Computed values

Crystal & Space group & Case & Theory & Result \\
\hline
tetragonal O5Ti4 & I4/m, #87 & - & DFT-LDA & N(E) within ~0.4 eV of EF 0.438 states/eV per atom \\
CSnTi2 MAX phase & - & Pb_Sn defect, 1 in 8 & DFT (PBE) & N(E) within ~0.4 eV of EF 0.489 states/eV per atom \\
monoclinic S4SeSn4Te3 & Cm, #8 & - & r2SCAN+SOC & N(E) within ~0.4 eV of EF 0.172 states/eV per atom \\
monoclinic C7Ge2Si3 & Cm, #8 & - & DFT-LDA & N(E) within ~0.4 eV of EF 0.124 states/eV per atom \\
trigonal Be2NbSi2Y & P-3m1, #164 & under +2% of biaxial strain in the (0001) plane (on the ordered crystal's own axes) & DFT (PBE) & N(E) within ~0.4 eV of EF 0.271 states/eV per atom \\
monoclinic Ge3SiSn4 & Pm, #6 & neutral V_Ge defect (site 3 of 3), 32-atom cell & DFT (PBEsol) & N(E) within ~0.4 eV of EF 0.263 states/eV per atom \\
Cu2MnGaTe4 & I-4 & Cd substituting for Ga, 1 in 4 & DFT (PBEsol) & N(E) within ~0.4 eV of EF 0.345 states/eV per atom; spin polarization near the Fermi level 64.49 %; total magnetization of the cell 15 μ_B; maximum spin magnetic moment on a single atom 3.679 μ_B \\
rhombohedral Ge4Si3Sn & R3m, #160 & In_Sn defect, 1 in 4 & DFT (PBEsol) & N(E) within ~0.4 eV of EF 0.087 states/eV per atom \\